Computed values

We ran HSE06@PBE on calcite-type ZnCO3 and found that its computed band gap is 5.84 eV.

When a bromine dopant on a selenium site (Br_{Se}) in SrMgSe2 [R-3m] (12.5% bromine-substituted, -1.5% equibiaxial strain in (0001) ∥ cubic {111}) is calculated with PBEsol, the lattice constant a is 4.063 Å, the lattice constant c is 20.57 Å, the mean distance from the doped site to its 6 nearest neighbours is 3.008 Å and the change in volume per atom is 0.865 %.